- Ga$_2$TiS$_5$ in P2/c, no. 13: r2SCAN+rVV10 mean atomic volume 20.8 Å³/atom
- PtWCl$_6$ in R$\bar{3}$, no. 148: r2SCAN+rVV10 mean atomic volume 23.3 Å³/atom
- HfFe3Ag2As4 in R-3m: r2SCAN+rVV10 mean atomic volume 17.4 Å³/atom
- ZnMn3O4 in P-43m: r2SCAN+U mean atomic volume 12.9 Å³/atom